Computed values

| formula | space group | case | theory | remark | conduction-band effective mass [mₑ] |
|---|---|---|---|---|---|
| In3Al2P4As | Imm2 | - | GGA-PBEsol | - | 0.11 |
| monoclinic Ga2Al4PN5 | C2, no. 5 | - | rMS-RPBEl | - | 0.31 |
| MgCd3S2Te2 | Cm | - | r²SCAN | - | 0.15 |
| monoclinic ordered Hf1.5Zr0.5SnS2Se4 | Cm, no. 8 | - | r2SCAN+D3(BJ) | doubtful | 0.47 |
| rhombohedral sodium hexachlorozirconate(IV) | R-3, no. 148 | sheet, 3-layer slab | r2SCAN+D3(BJ)-ATM | doubtful: the result may have an error that comes from the set-up or the analysis | 2.75 |
| monoclinic ordered CdSiP0.5As1.5 | C2, no. 5 | - | GGA-PBEsol | - | 0.08 |
| tetragonal GaPd2Ti2Sb | I-42d, no. 122 | - | DFT-LDA | doubtful | 0.96 |
| cubic ordered Ba0.75Ca0.25O | Pm-3m, no. 221 | - | DFT-LDA | - | 0.48 |
| BiSbV2O8 | I-4 | - | DFT-LDA | - | 0.92 |
| NaAu3Co4O8 | Imm2 | - | r²SCAN | doubtful | 0.88 |
| orthorhombic ScPoBr | Pmmn, no. 59 | - | r2SCAN+D3(BJ)-ATM | - | 1.01 |
| triclinic ordered Sr3Al0.5Ga1.5As4 | P1, no. 1 | - | r²SCAN | - | 0.36 |
| monoclinic SnSr3Ba2S6 | C2, no. 5 | - | r²SCAN | doubtful | 0.47 |
| monoclinic Mo3S2Se4 | Cm, no. 8 | sheet, 2-layer slab | r2SCAN+D3(BJ) | - | 0.50 |
| GaAl4P2As3 | R3m | - | GGA-PBEsol | - | 0.33 |
| monoclinic ordered BeGeP0.5As1.5 | C2, no. 5 | - | HSE | - | 0.32 |
| CuAgMnSiS4 | I-4 | - | r²SCAN | - | 7.02 |
| La2YIn3Se4S2 | P-1 | - | GGA-PBEsol | - | 0.91 |
| monoclinic PtZrSSe3 | Cm, no. 8 | sheet, number of layers: 1 | rVV10 | - | 0.41 |
| monoclinic Ga6Te4SeS | Cm, no. 8 | sheet, number of layers: 1 | rVV10 | - | 0.33 |
| Ag2TlAsS4 | I222 | - | HISS | - | 0.96 |
| triclinic ordered Rb2.5K1.5ThSe4 | P1, no. 1 | - | GGA-PBEsol | - | 0.43 |
| monoclinic MgNaCsO2 | C2/c, no. 15 | - | SCAN+rVV10 | - | 0.34 |
| RhBr3 | C2/m | sheet, 3 layers | rVV10 | - | 1.99 |